The ligand transfer O* + Hhfac → O-H* + hfac*, which hands hfac to a top Hf atom (originally bonded to 6 O) on bare m-HfO$_{2}$($\bar{1}$11) surface (1.31 nm² surface cell) was studied in HSE06-D3(BJ)//r2SCAN+rVV10 (remark: not checked against measurements), where its binding energy of the reactant on the surface before reaction (negative if bound) equals -1.17 eV, its reaction energy ΔE$_{r}$ from the isolated reactants to the product equals -2.41 eV and its reaction energy (from the separated reactants to the product, in the surface's lowest form found) equals -3.00 eV.